First-principles data

Ba6PdPtIn in P312, No. 149
functional: DFT (r2SCAN)
VLT (10 nm film): 56 %
width of the hyperbolic region: 0.00 eV
avg. Im ε_inter for λ from 800 to 2500 nm: 25